Substitutional Mn on the Cd site (MnCd) in orthorhombic ordered CdTe0.75Se0.25 in Pmm2, orthorhombic (1a position with (x, y, z) = (0, 0, 0)) was studied in r2SCAN+rVV10 with HSE06 band edges (remark: further charges may be stable), where its unpaired-electron count n_unp at a net charge of 0 equals 5.
Cl on O's site in monoclinic AlNbO4 in C2/m (site 4i at 0.14 0 0.03) was studied in r2SCAN with HSE06 band edges, where its unpaired-electron count n_unp at a net charge of +1 equals 0.00 and its unpaired-electron count n_unp at a net charge of 0 equals 1.
Ta on Zr's site in orthorhombic-I ZrO2 in Pbca was studied in r2SCAN with HSE06 band edges, where its unpaired-electron count n_unp at a net charge of +1 equals 0.00, its unpaired-electron count n_unp at a net charge of 0 equals 1 and its unpaired-electron count n_unp at a net charge of -1 equals 2.
Substitutional F on the O site (FO) in rhombohedral BiAlO3 in R3c, rhombohedral was studied in r2SCAN with HSE06 band edges (remark: further charges may be stable), where its unpaired-electron count n_unp at a net charge of +1 equals 0.00 and its unpaired-electron count n_unp at a net charge of 0 equals 1.
A native Sr interstitial (Sr_{i}) in tetragonal SrCu2O4 in I4_1/a, tetragonal was studied in r2SCAN with HSE06 band edges (remark: further charges may be stable), where its unpaired-electron count n_unp at a net charge of +2 equals 0.00, its unpaired-electron count n_unp at a net charge of +1 equals 1 and its unpaired-electron count n_unp at a net charge of 0 equals 0.00.
F on O's site in C10H6N2O4 in P-1 (site 2i at 0.29 0.43 0.92) was studied in r2SCAN+rVV10 with HSE06 band edges (remark: further charges may be stable), where its unpaired-electron count n_unp at a net charge of +1 equals 0.00, its unpaired-electron count n_unp at a net charge of 0 equals 1 and its unpaired-electron count n_unp at a net charge of -1 equals 0.00.
The Ca vacancy (VCa) in monoclinic K2Ca6Si4O15 in P2/c, monoclinic (2e Wyckoff site, (x, y, z) = (0, 0.7, 0.25)) was studied in r2SCAN with HSE06 band edges (remark: further charges may be stable), where its unpaired-electron count n_unp at a net charge of 0 equals 0.00, its unpaired-electron count n_unp at a net charge of -1 equals 1 and its unpaired-electron count n_unp at a net charge of -2 equals 0.00.
Within r2SCAN with HSE06 band edges, a Cu antisite on the vanadium site (Cu_{V}) in orthorhombic RbCu2VS4 in Ama2, orthorhombic (remark: further charges may be stable) is found to have an unpaired-electron count n_unp at a net charge of 0 of 2, an unpaired-electron count n_unp at a net charge of -1 of 3 and an unpaired-electron count n_unp at a net charge of -2 of 2.
Within r2SCAN+rVV10 with HSE06 band edges, a native Te interstitial (Te_{i}) in tetragonal Zn3BeTe4 in I-42m, tetragonal (remark: further charges may be stable) is found to have an unpaired-electron count n_unp at a net charge of +1 of 1, an unpaired-electron count n_unp at a net charge of 0 of 0.00 and an unpaired-electron count n_unp at a net charge of -2 of 0.00.
Substitutional Mg on the Y site (MgY) in moskvinite-(Y) (KNa2YSi6O15) was studied in r2SCAN with HSE06 band edges (remark: further charges may be stable), where its unpaired-electron count n_unp at a net charge of 0 equals 1 and its unpaired-electron count n_unp at a net charge of -1 equals 0.00.
Interstitial N in In2(CN2)3 in R-3c was studied in r2SCAN with HSE06 band edges (remark: further charges may be stable), where its unpaired-electron count n_unp at a net charge of +3 equals 0.00, its unpaired-electron count n_unp at a net charge of +2 equals 1, its unpaired-electron count n_unp at a net charge of +1 equals 0.00, its unpaired-electron count n_unp at a net charge of 0 equals 1, its unpaired-electron count n_unp at a net charge of -1 equals 0.00 and its unpaired-electron count n_unp at a net charge of -3 equals 0.00.
Al on Ti's site in TiSn3O8 in Immm was studied in r2SCAN with HSE06 band edges (remark: further charges may be stable), where its unpaired-electron count n_unp at a net charge of 0 equals 1 and its unpaired-electron count n_unp at a net charge of -1 equals 0.00.